Crystal; Functional; Remark; Result
pseudomorphic Os overlayer on Au(110); RPBE; "the same calculation in r2SCAN+rVV10 missed its lab check on wetting; includes a change of the substrate itself"; "differential formation energy per atom of monolayer 1, unstrained bulk metal reference (wetting if negative) 3.06 eV; incremental formation energy per atom of layer 2 vs. unstrained bulk metal 0.16 eV; difference in surface energy between the 1 ML-covered and clean substrate, film atoms referenced to the bulk metal 3.93 J/m²; binding energy per atom of the first monolayer relative to free atoms (positive = bound) 4.54 eV; energy per atom for the first ML to go subsurface, under the outermost substrate layer -0.56 eV"
pseudomorphic Ru overlayer on Au(100); rev-vdW-DF2; the same calculation in r2SCAN+rVV10 missed its lab check on wetting; "differential formation energy per atom of monolayer 1, unstrained bulk metal reference (wetting if negative) 2.06 eV; incremental formation energy per atom of layer 2 vs. unstrained bulk metal -0.38 eV; incremental formation energy per atom of layer 3 vs. unstrained bulk metal 0.86 eV; difference in surface energy between the 1 ML-covered and clean substrate, film atoms referenced to the bulk metal 3.87 J/m²; binding energy per atom of the first monolayer relative to free atoms (positive = bound) 5.10 eV; energy per atom for the first ML to go subsurface, under the outermost substrate layer -0.86 eV"
pseudomorphic Rh overlayer on Cu(110); rev-vdW-DF2; the same calculation in r2SCAN+rVV10 missed its lab check on wetting; "differential formation energy per atom of monolayer 1, unstrained bulk metal reference (wetting if negative) 0.69 eV; incremental formation energy per atom of layer 2 vs. unstrained bulk metal 0.08 eV; incremental formation energy per atom of layer 3 vs. unstrained bulk metal 0.22 eV; difference in surface energy between the 1 ML-covered and clean substrate, film atoms referenced to the bulk metal 1.20 J/m²; binding energy per atom of the first monolayer relative to free atoms (positive = bound) 5.42 eV; energy per atom for the first ML to go subsurface, under the outermost substrate layer -0.42 eV"
pseudomorphic Ni overlayer on Rh(110); rev-vdW-DF2; the same calculation in r2SCAN+rVV10 missed its lab check on wetting; "differential formation energy per atom of monolayer 1, unstrained bulk metal reference (wetting if negative) -0.10 eV; incremental formation energy per atom of layer 2 vs. unstrained bulk metal 0.21 eV; difference in surface energy between the 1 ML-covered and clean substrate, film atoms referenced to the bulk metal -0.16 J/m²; energy per atom for the first ML to go subsurface, under the outermost substrate layer 0.31 eV"
pseudomorphic Fe on O-terminated TiN(111) (1 ML O at the next N positions); rev-vdW-DF2; "the same calculation in r2SCAN+rVV10 missed its lab check on wetting; an idealized termination"; "differential formation energy per atom of monolayer 1, unstrained bulk metal reference (wetting if negative) 1.78 eV; incremental formation energy per atom of layer 2 vs. unstrained bulk metal -0.03 eV; incremental formation energy per atom of layer 3 vs. unstrained bulk metal 0.74 eV; difference in surface energy between the 1 ML-covered and clean substrate, film atoms referenced to the bulk metal 3.69 J/m²; binding energy per atom of the first monolayer relative to free atoms (positive = bound) 3.25 eV"
pseudomorphic Cu overlayer on Pt(111); r2SCAN+rVV10; "this method missed its lab check on wetting; the slab's magnetism may be an artefact"; "differential formation energy per atom of monolayer 1, unstrained bulk metal reference (wetting if negative) -0.09 eV; incremental formation energy per atom of layer 2 vs. unstrained bulk metal 0.05 eV; incremental formation energy per atom of layer 3 vs. unstrained bulk metal 0.15 eV; difference in surface energy between the 1 ML-covered and clean substrate, film atoms referenced to the bulk metal -0.22 J/m²; binding energy per atom of the first monolayer relative to free atoms (positive = bound) 4.23 eV; energy per atom for the first ML to go subsurface, under the outermost substrate layer -0.40 eV"
pseudomorphic Ir on Al(100); DFT-PBEsol; the same calculation in r2SCAN+rVV10 missed its lab check on wetting; "differential formation energy per atom of monolayer 1, unstrained bulk metal reference (wetting if negative) -0.05 eV; incremental formation energy per atom of layer 2 vs. unstrained bulk metal 0.69 eV; incremental formation energy per atom of layer 3 vs. unstrained bulk metal -0.10 eV; difference in surface energy between the 1 ML-covered and clean substrate, film atoms referenced to the bulk metal -0.10 J/m²; binding energy per atom of the first monolayer relative to free atoms (positive = bound) 8.43 eV; energy per atom for the first ML to go subsurface, under the outermost substrate layer -1.51 eV"
pseudomorphic Mo overlayer on Ti(0001); DFT-PBEsol; "the same calculation in r2SCAN+rVV10 missed its lab check on wetting; the slab's magnetism may be an artefact"; "differential formation energy per atom of monolayer 1, unstrained bulk metal reference (wetting if negative) 0.46 eV; incremental formation energy per atom of layer 2 vs. unstrained bulk metal 0.20 eV; incremental formation energy per atom of layer 3 vs. unstrained bulk metal 0.36 eV; difference in surface energy between the 1 ML-covered and clean substrate, film atoms referenced to the bulk metal 1.00 J/m²; binding energy per atom of the first monolayer relative to free atoms (positive = bound) 6.66 eV; energy per atom for the first ML to go subsurface, under the outermost substrate layer -0.48 eV"